Computed values

Crystal, Symmetry, Case, Theory, Phonon thermal conductivity along the a axis [W/(m·K)], "κ_L,b [W/(m·K)]", "κ_L,c [W/(m·K)]"
MoNd₂O₁₀Se₂, P-1, calculated at 600 K, r2SCAN meta-GGA, 1.6, 1.7, 1.3